Relaxed structures from a DFT study of Mn on Ge's site at the perfect screw dislocation in Ge (Fd-3m)

They can include metastable forms and reference structures, such as a clean host or a free molecule. Learned potentials proposed many of the starting structures, and made any amorphous part.

The defect in the dipole's cell (Ge575Mn, net moment 3 μB), relaxed in r2SCAN:
576
Lattice="21.2816 -19.7002 2.0054 20.7081 19.7002 -2.014 0 0 16.0607" pbc="T T T"
Ge 30.174 10.25 -0.996
Ge 27.84 9.476 -0.763
Ge 13.865 6.91 -0.664
Ge 13.867 9.37 -0.729
Ge 25.525 6.194 -0.557
Ge 16.186 10.208 -0.584
Ge 23.175 10.285 -0.563
Ge 25.486 13.589 -0.601
Ge 18.555 6.139 -0.49
Ge 20.87 6.982 -0.478
Ge 20.857 9.442 -0.52
Ge 16.18 12.669 -0.544
Ge 23.165 12.747 -0.509
Ge 18.496 13.508 -0.467
Ge 18.59 3.681 -0.345
Ge 18.467 15.967 -0.323
Ge 20.775 16.823 -0.305
Ge 14.191 -0.474 0.046
Ge 16.449 0.38 -0.037
Ge 40.795 0.398 0.021
Ge 20.714 19.278 -0.044
Ge 5.836 0.47 0.087
Ge 30.078 0.519 0.303
Ge 14.117 -2.938 0.371
Ge 5.715 2.919 0.373
Ge 36.07 3.618 0.413
Ge 27.982 -2.831 0.455
Ge 33.757 2.747 0.542
Ge 8.047 3.671 0.626
Ge 11.827 -6.296 0.749
Ge 11.837 -3.876 0.668
Ge 8.046 6.151 0.725
Ge 30.441 -6.997 0.847
Ge 31.355 6.964 0.889
Ge 10.357 9.424 0.994
Ge 31.36 9.428 0.959
Ge 9.473 -6.988 1.089
Ge 10.36 6.956 1.082
Ge 32.764 -6.219 1.188
Ge 29.007 6.259 1.227
Ge 12.69 10.208 1.233
Ge 29.001 3.832 1.31
Ge 26.678 10.288 1.293
Ge 32.596 -3.781 1.372
Ge 7.061 -2.776 1.442
Ge 12.753 2.8 1.399
Ge 15.051 6.111 1.392
Ge 17.361 9.404 1.441
Ge 24.35 9.47 1.427
Ge 26.674 12.757 1.353
Ge 15.004 13.49 1.449
Ge 15.072 3.648 1.546
Ge 22.044 6.167 1.538
Ge 17.371 6.944 1.49
Ge 24.36 7.01 1.461
Ge 19.678 10.245 1.486
Ge 19.665 12.704 1.534
Ge 21.979 13.546 1.523
Ge 4.746 -3.643 1.569
Ge 34.972 -2.968 1.649
Ge 26.714 2.916 1.59
Ge 10.754 -0.567 1.673
Ge 19.765 2.857 1.698
Ge 22.072 3.707 1.676
Ge 21.943 16.004 1.671
Ge 34.932 -0.512 1.938
Ge 26.646 0.455 1.915
Ge 17.544 -0.453 2.032
Ge 24.388 -0.401 1.986
Ge 2.289 0.439 1.994
Ge 12.971 0.371 1.96
Ge 19.846 0.403 1.978
Ge 37.265 0.358 2.018
Ge 6.972 -0.341 2.117
Ge 20.033 -16.846 2.285
Ge 22.341 -15.99 2.301
Ge 22.246 -3.7 2.293
Ge 17.598 -2.911 2.272
Ge 24.557 -2.848 2.328
Ge 22.318 -13.531 2.434
Ge 19.956 -7.002 2.432
Ge 22.271 -6.158 2.437
Ge 15.29 -3.755 2.38
Ge 29.313 -3.623 2.44
Ge 37.245 2.813 2.372
Ge 4.546 3.744 2.386
Ge 17.656 -12.768 2.48
Ge 24.633 -12.69 2.506
Ge 17.648 -10.306 2.529
Ge 24.63 -10.23 2.535
Ge 19.967 -9.463 2.481
Ge 15.302 -6.213 2.522
Ge 15.336 -13.612 2.577
Ge 26.944 -6.931 2.591
Ge 10.624 -2.893 2.614
Ge 12.986 -9.499 2.74
Ge 26.946 -9.386 2.669
Ge 12.989 -7.048 2.743
Ge 32.555 3.632 2.679
Ge 29.263 -6.088 2.761
Ge 9.2 3.007 2.759
Ge 32.549 6.104 2.817
Ge 30.162 0.528 2.978
Ge 9.102 0.598 3.046
Ge 30.177 10.263 3.024
Ge 33.967 -7.034 3.225
Ge 8.298 -6.131 3.167
Ge 30.217 2.962 3.228
Ge 11.549 6.118 3.161
Ge 8.314 -3.656 3.286
Ge 11.552 3.646 3.309
Ge 27.851 7.011 3.294
Ge 13.862 9.406 3.288
Ge 27.847 9.474 3.278
Mn 31.486 -2.808 3.369
Ge 13.871 6.938 3.357
Ge 16.188 10.219 3.431
Ge 23.172 10.277 3.45
Ge 25.481 13.577 3.401
Ge 18.548 6.131 3.522
Ge 25.528 6.197 3.465
Ge 20.864 6.976 3.533
Ge 20.853 9.436 3.491
Ge 16.176 12.679 3.467
Ge 23.162 12.738 3.502
Ge 36.262 -3.75 3.608
Ge 3.539 -2.838 3.637
Ge 16.265 2.819 3.612
Ge 25.55 3.739 3.593
Ge 18.492 13.518 3.55
Ge 38.576 -2.91 3.703
Ge 23.244 2.89 3.705
Ge 18.578 3.671 3.665
Ge 18.461 15.978 3.694
Ge 20.768 16.827 3.715
Ge 27.993 -0.348 3.854
Ge 38.528 -0.452 3.957
Ge 3.377 -0.393 3.99
Ge 21.014 -0.422 4.015
Ge 16.31 0.372 3.984
Ge 23.299 0.435 3.983
Ge 40.832 0.403 4.001
Ge 20.692 19.281 3.998
Ge 13.99 -0.489 4.095
Ge 33.916 0.368 4.08
Ge 5.636 0.46 4.068
Ge 23.523 -16.806 4.279
Ge 18.853 -16.035 4.327
Ge 18.77 -3.731 4.295
Ge 21.078 -2.877 4.268
Ge 18.792 -6.19 4.434
Ge 25.809 -3.648 4.38
Ge 14.113 -2.938 4.385
Ge 28.168 -2.793 4.438
Ge 5.713 2.924 4.389
Ge 36.068 3.647 4.445
Ge 18.831 -13.572 4.466
Ge 25.813 -13.497 4.516
Ge 21.148 -12.724 4.452
Ge 21.142 -10.261 4.49
Ge 23.463 -9.418 4.528
Ge 16.477 -7.03 4.516
Ge 23.457 -6.954 4.469
Ge 31.747 -0.621 4.546
Ge 14.168 -12.79 4.633
Ge 16.481 -9.49 4.553
Ge 25.782 -6.112 4.56
Ge 11.779 -3.688 4.644
Ge 33.75 2.805 4.605
Ge 28.134 -12.674 4.687
Ge 14.166 -10.333 4.697
Ge 28.138 -10.213 4.694
Ge 7.993 3.864 4.679
Ge 30.472 -6.93 4.84
Ge 11.781 -6.168 4.75
Ge 8.004 6.286 4.754
Ge 30.465 -9.405 4.937
Ge 31.362 6.946 4.893
Ge 31.358 9.414 4.968
Ge 10.363 9.451 5.001
Ge 9.466 -6.97 5.114
Ge 10.356 6.984 5.084
Ge 32.813 -6.164 5.182
Ge 29.05 6.137 5.248
Ge 32.891 -3.694 5.252
Ge 12.686 10.248 5.254
Ge 26.66 10.311 5.304
Ge 7.071 -2.817 5.422
Ge 12.764 2.761 5.445
Ge 29.06 3.654 5.356
Ge 15.05 6.093 5.402
Ge 24.344 9.47 5.443
Ge 26.656 12.768 5.371
Ge 17.37 6.938 5.505
Ge 24.351 7.01 5.476
Ge 17.361 9.401 5.453
Ge 19.681 10.242 5.499
Ge 19.67 12.704 5.544
Ge 15.011 13.497 5.471
Ge 21.987 13.549 5.536
Ge 4.752 -3.662 5.569
Ge 26.724 2.911 5.603
Ge 15.08 3.625 5.564
Ge 22.036 6.17 5.551
Ge 35.169 -2.912 5.657
Ge 9.07 0.553 5.688
Ge 19.757 2.859 5.708
Ge 22.064 3.711 5.685
Ge 21.955 16.01 5.682
Ge 26.854 0.462 5.886
Ge 17.539 -0.456 5.994
Ge 6.855 -0.388 5.981
Ge 24.531 -0.392 5.993
Ge 35.204 -0.449 5.965
Ge 19.823 0.403 5.962
Ge 37.456 0.397 6.032
Ge 12.852 0.325 6.124
Ge 2.285 0.436 6.061
Ge 20.047 -16.843 6.292
Ge 22.354 -15.993 6.31
Ge 22.276 -3.689 6.298
Ge 17.59 -2.911 6.276
Ge 24.602 -2.84 6.334
Ge 22.33 -13.532 6.446
Ge 15.285 -3.76 6.397
Ge 37.289 2.837 6.377
Ge 4.542 3.741 6.399
Ge 17.661 -12.754 6.5
Ge 24.646 -12.688 6.52
Ge 17.654 -10.294 6.546
Ge 24.639 -10.229 6.55
Ge 19.972 -9.452 6.498
Ge 19.965 -6.992 6.451
Ge 15.301 -6.219 6.527
Ge 22.283 -6.148 6.454
Ge 15.342 -13.593 6.605
Ge 26.963 -6.943 6.608
Ge 29.319 -3.645 6.635
Ge 9.201 2.878 6.625
Ge 12.98 -9.498 6.723
Ge 26.965 -9.41 6.68
Ge 12.979 -7.037 6.706
Ge 32.514 3.639 6.736
Ge 29.288 -6.117 6.793
Ge 10.623 -3.021 6.777
Ge 32.529 6.114 6.844
Ge 30.174 10.249 7.032
Ge 10.723 -0.611 7.06
Ge 31.75 -0.583 7.103
Ge 8.276 -6.128 7.192
Ge 31.673 -3.009 7.24
Ge 11.528 6.117 7.163
Ge 33.96 -6.98 7.258
Ge 8.272 -3.658 7.334
Ge 11.511 3.641 7.288
Ge 27.84 7.023 7.255
Ge 13.865 9.38 7.283
Ge 27.84 9.475 7.26
Ge 30.203 2.877 7.402
Ge 13.864 6.916 7.355
Ge 16.186 10.21 7.443
Ge 25.484 13.588 7.429
Ge 18.555 6.14 7.539
Ge 25.527 6.19 7.469
Ge 20.856 9.443 7.509
Ge 23.175 10.285 7.467
Ge 16.182 12.67 7.482
Ge 23.163 12.747 7.522
Ge 3.561 -2.842 7.643
Ge 16.283 2.826 7.636
Ge 25.545 3.731 7.606
Ge 20.87 6.982 7.552
Ge 18.498 13.51 7.563
Ge 36.306 -3.749 7.65
Ge 38.599 -2.902 7.745
Ge 23.236 2.889 7.708
Ge 18.589 3.681 7.683
Ge 18.484 15.968 7.717
Ge 20.786 16.823 7.732
Ge 33.893 0.344 7.941
Ge 23.29 0.43 7.944
Ge 3.517 -0.393 8.012
Ge 20.987 -0.422 7.999
Ge 27.866 -0.385 8.03
Ge 38.538 -0.449 8.026
Ge 16.448 0.379 7.99
Ge 40.818 0.409 8.047
Ge 20.719 19.278 7.988
Ge 14.19 -0.474 8.074
Ge 5.836 0.47 8.117
Ge 23.516 -16.805 8.305
Ge 18.882 -16.011 8.337
Ge 18.768 -3.725 8.301
Ge 21.079 -2.876 8.268
Ge 18.784 -6.185 8.447
Ge 25.768 -3.661 8.413
Ge 14.114 -2.939 8.399
Ge 30.065 0.571 8.396
Ge 5.714 2.919 8.402
Ge 36.084 3.637 8.446
Ge 18.848 -13.556 8.478
Ge 25.812 -13.5 8.54
Ge 21.161 -12.715 8.462
Ge 21.149 -10.258 8.503
Ge 23.466 -9.417 8.541
Ge 16.468 -7.028 8.532
Ge 23.459 -6.958 8.486
Ge 28.09 -2.816 8.543
Ge 16.476 -9.488 8.569
Ge 25.779 -6.122 8.573
Ge 33.773 2.774 8.585
Ge 14.152 -12.773 8.654
Ge 14.149 -10.305 8.711
Ge 28.129 -10.209 8.743
Ge 11.835 -3.876 8.696
Ge 8.047 3.67 8.655
Ge 28.125 -12.663 8.754
Ge 11.825 -6.296 8.778
Ge 8.046 6.149 8.754
Ge 30.466 -6.963 8.877
Ge 31.353 6.972 8.92
Ge 30.465 -9.431 8.964
Ge 10.359 9.42 9.024
Ge 31.36 9.433 8.989
Ge 9.472 -6.989 9.117
Ge 10.36 6.953 9.11
Ge 32.782 -6.166 9.248
Ge 28.99 3.865 9.342
Ge 28.998 6.283 9.256
Ge 12.696 10.188 9.256
Ge 26.678 10.286 9.32
Ge 32.786 -3.692 9.376
Ge 12.752 2.8 9.426
Ge 15.049 6.111 9.414
Ge 26.674 12.755 9.382
Ge 7.058 -2.777 9.473
Ge 17.37 6.944 9.519
Ge 24.361 7.009 9.488
Ge 17.358 9.405 9.471
Ge 24.351 9.469 9.456
Ge 19.676 10.244 9.517
Ge 15.009 13.482 9.481
Ge 4.742 -3.644 9.601
Ge 26.712 2.92 9.621
Ge 15.071 3.647 9.57
Ge 22.044 6.166 9.566
Ge 19.662 12.703 9.566
Ge 21.977 13.545 9.556
Ge 35.113 -2.935 9.651
Ge 10.753 -0.568 9.702
Ge 19.764 2.857 9.726
Ge 22.071 3.705 9.702
Ge 21.941 16.002 9.712
Ge 26.633 0.455 9.938
Ge 35.008 -0.485 9.959
Ge 24.376 -0.398 10.016
Ge 2.292 0.438 10.026
Ge 12.97 0.371 9.988
Ge 19.845 0.402 10.003
Ge 37.319 0.378 10.044
Ge 17.543 -0.452 10.058
Ge 6.969 -0.343 10.148
Ge 20.045 -16.836 10.313
Ge 22.35 -15.983 10.331
Ge 22.241 -3.699 10.315
Ge 17.597 -2.91 10.294
Ge 24.547 -2.844 10.349
Ge 15.289 -3.754 10.405
Ge 37.263 2.827 10.401
Ge 4.545 3.738 10.417
Ge 22.324 -13.524 10.463
Ge 17.663 -12.76 10.511
Ge 24.638 -12.684 10.536
Ge 19.969 -9.458 10.51
Ge 19.957 -6.999 10.461
Ge 22.272 -6.156 10.465
Ge 15.343 -13.599 10.609
Ge 17.652 -10.3 10.559
Ge 24.636 -10.224 10.566
Ge 26.957 -6.92 10.631
Ge 15.301 -6.212 10.55
Ge 10.624 -2.894 10.643
Ge 26.953 -9.379 10.703
Ge 29.313 -3.649 10.686
Ge 32.551 3.646 10.715
Ge 12.987 -9.496 10.77
Ge 12.989 -7.045 10.772
Ge 29.295 -6.123 10.821
Ge 9.199 3.004 10.789
Ge 32.547 6.114 10.848
Ge 30.084 0.61 11.007
Ge 9.1 0.595 11.076
Ge 30.176 10.265 11.055
Ge 8.299 -6.132 11.197
Ge 11.548 6.111 11.19
Ge 33.982 -7.062 11.25
Ge 8.314 -3.657 11.315
Ge 30.197 3.018 11.269
Ge 11.552 3.64 11.338
Ge 27.846 7.021 11.327
Ge 13.864 9.387 11.316
Ge 27.845 9.48 11.31
Ge 31.617 -2.888 11.385
Ge 13.873 6.924 11.384
Ge 25.482 13.574 11.432
Ge 25.525 6.2 11.495
Ge 20.853 9.434 11.521
Ge 16.185 10.214 11.465
Ge 23.172 10.275 11.48
Ge 16.172 12.675 11.505
Ge 23.163 12.735 11.532
Ge 16.264 2.821 11.64
Ge 25.543 3.743 11.621
Ge 18.547 6.13 11.551
Ge 20.864 6.974 11.562
Ge 18.487 13.515 11.585
Ge 36.28 -3.761 11.651
Ge 38.586 -2.913 11.745
Ge 3.538 -2.841 11.674
Ge 23.238 2.893 11.735
Ge 18.578 3.67 11.694
Ge 18.443 15.974 11.745
Ge 20.756 16.823 11.758
Ge 27.954 -0.34 11.899
Ge 38.54 -0.455 11.994
Ge 3.375 -0.396 12.024
Ge 21.004 -0.421 12.043
Ge 16.31 0.373 12.012
Ge 23.286 0.439 12.012
Ge 40.839 0.401 12.036
Ge 20.686 19.277 12.037
Ge 13.99 -0.488 12.124
Ge 33.965 0.37 12.078
Ge 5.634 0.455 12.101
Ge 23.523 -16.809 12.31
Ge 18.759 -3.731 12.319
Ge 21.061 -2.877 12.286
Ge 18.867 -16.026 12.358
Ge 25.735 -3.645 12.422
Ge 14.115 -2.937 12.413
Ge 31.747 -0.572 12.352
Ge 5.71 2.918 12.421
Ge 18.836 -13.566 12.497
Ge 25.808 -13.505 12.546
Ge 21.152 -12.721 12.482
Ge 21.142 -10.26 12.52
Ge 16.475 -7.029 12.545
Ge 23.451 -6.957 12.499
Ge 18.789 -6.19 12.462
Ge 28.049 -2.781 12.527
Ge 36.069 3.644 12.473
Ge 16.481 -9.488 12.583
Ge 23.46 -9.419 12.558
Ge 25.769 -6.112 12.591
Ge 33.751 2.8 12.625
Ge 14.168 -12.785 12.665
Ge 28.128 -12.69 12.717
Ge 14.165 -10.33 12.728
Ge 28.127 -10.233 12.727
Ge 11.781 -3.688 12.673
Ge 7.99 3.855 12.711
Ge 11.782 -6.167 12.78
Ge 7.998 6.274 12.785
Ge 30.459 -6.99 12.899
Ge 31.358 6.951 12.925
Ge 30.455 -9.45 12.978
Ge 10.358 9.421 13.04
Ge 31.357 9.418 12.999
Ge 9.467 -6.968 13.145
Ge 10.353 6.962 13.119
Ge 32.815 -6.306 13.236
Ge 32.816 -3.888 13.321
Ge 29.043 6.153 13.287
Ge 12.689 10.194 13.296
Ge 26.66 10.311 13.339
Ge 29.046 3.675 13.398
Ge 15.049 6.092 13.437
Ge 26.657 12.768 13.404
Ge 7.073 -2.819 13.454
Ge 12.764 2.76 13.477
Ge 17.37 6.935 13.536
Ge 24.35 7.011 13.507
Ge 17.361 9.398 13.486
Ge 24.344 9.47 13.474
Ge 19.681 10.24 13.53
Ge 14.996 13.483 13.51
Ge 4.755 -3.665 13.601
Ge 26.712 2.923 13.636
Ge 15.081 3.623 13.596
Ge 22.035 6.171 13.582
Ge 19.67 12.702 13.577
Ge 21.987 13.547 13.566
Ge 35.091 -2.948 13.656
Ge 9.07 0.549 13.719
Ge 19.755 2.859 13.739
Ge 22.062 3.712 13.717
Ge 21.956 16.008 13.714
Ge 26.825 0.476 13.926
Ge 17.537 -0.455 14.026
Ge 35.176 -0.484 13.991
Ge 6.855 -0.39 14.013
Ge 24.506 -0.388 14.026
Ge 19.82 0.403 13.995
Ge 2.28 0.431 14.096
Ge 37.434 0.37 14.06
Ge 12.854 0.325 14.155
Ge 20.048 -16.845 14.324
Ge 22.353 -15.997 14.342
Ge 22.226 -3.693 14.326
Ge 17.59 -2.91 14.307
Ge 15.285 -3.759 14.428
Ge 24.528 -2.839 14.36
Ge 37.276 2.816 14.406
Ge 4.537 3.734 14.431
Ge 22.327 -13.537 14.477
Ge 17.659 -12.757 14.53
Ge 19.968 -9.456 14.528
Ge 19.956 -6.997 14.48
Ge 22.27 -6.152 14.481
Ge 15.341 -13.595 14.635
Ge 24.641 -12.696 14.551
Ge 17.651 -10.297 14.576
Ge 24.63 -10.238 14.58
Ge 26.944 -6.959 14.635
Ge 15.302 -6.218 14.558
Ge 29.252 -3.664 14.646
Ge 26.954 -9.424 14.71
Ge 12.979 -7.036 14.737
Ge 9.201 2.874 14.658
Ge 12.98 -9.496 14.755
Ge 29.264 -6.138 14.827
Ge 10.627 -3.022 14.808
Ge 32.509 3.631 14.758
Ge 32.525 6.107 14.871
Ge 31.721 -0.652 14.991
Ge 10.725 -0.612 15.091
Ge 8.278 -6.128 15.224
Ge 31.604 -3.069 15.247
Ge 11.528 6.111 15.199
Ge 33.97 -7.057 15.301
Ge 11.512 3.637 15.323
Ge 27.84 7.023 15.296
Ge 8.276 -3.658 15.365
Ge 30.202 2.853 15.42
Ge 25.54 3.737 15.642
Ge 36.21 -3.761 15.689
Ge 3.562 -2.843 15.674
Ge 16.283 2.827 15.67
Ge 23.233 2.891 15.742
Ge 38.534 -2.915 15.785
Ge 33.837 0.304 15.945
Ge 3.518 -0.394 16.044
Ge 20.983 -0.421 16.034
Ge 23.284 0.434 15.984
Ge 38.506 -0.462 16.065
Ge 27.846 -0.388 16.05
Ge 23.511 -16.811 16.338
Ge 18.76 -3.726 16.338
Ge 21.067 -2.876 16.309
Ge 18.871 -16.026 16.367
Ge 25.691 -3.68 16.412
Ge 18.84 -13.568 16.508
Ge 21.152 -12.725 16.492
Ge 21.14 -10.268 16.533
Ge 23.441 -6.971 16.513
Ge 18.782 -6.186 16.478
Ge 25.805 -13.509 16.571
Ge 16.474 -9.491 16.6
Ge 23.455 -9.428 16.571
Ge 16.466 -7.03 16.563
Ge 25.756 -6.137 16.596
Ge 14.149 -12.778 16.683
Ge 14.147 -10.309 16.741
Ge 28.117 -12.676 16.784
Ge 28.117 -10.227 16.771
Ge 30.449 -9.456 16.994
